Simulation summary

When the recoil ejection of SiHCl2 from the surface of Si(110), with one H on each top Si atom, then modified (added HCl: 1.6 per nm²) (kick along the outward normal to the group SiHCl2 as a whole, which has 1 Si-Si bond to the surface and whose Si lies 1.09 Å below the highest atom, 1.25 nm² cell at 0 K) is calculated with r2SCAN+rVV10 on r2SCAN geometries (remark: the same calculation in r2SCAN missed its lab check on differences between elements' cohesive energies), the energy to remove a neutral SiHCl₂ fragment to infinity without any relaxation is 3.06 eV.
We ran PBEsol on r2SCAN geometries on the recoil ejection of HfS from the surface of reconstructed bare monoclinic HfO₂(001) with O then replaced by S at 8.5 per nm² (kick away from the surface along its normal, on HfS as a whole incl. bridging ligands, 2 Hf-O, 3 Hf-S and 1 S-Hf anchoring bonds, Hf 1.38 Å below the topmost atom, 1.06 nm² cell, 0 K) (remark: not checked against measurements) and found that its energy to remove a neutral HfS fragment to infinity without any relaxation is 14.44 eV.